First-principles data

Crystal & Symmetry & Theory & Remark & Density of states within about 0.2 eV of the Fermi energy [states/eV per atom] \\
\hline
trigonal LuAlSi2 & P-3m1 & DFT (r2SCAN) & doubtful & 0.244 \\